First-principles data

| Formula | System | Method | Remark | Correlation energy U [eV] |
|---|---|---|---|---|
| N_O defect in amorphous InGaZnO4 | 3-site average, replaced O surrounded by 3 In and 1 Ga | HSE | a learned potential made the glass; not checked against measurements, and a related check on crystals missed; a single hole may be bound too weakly | -0.19 |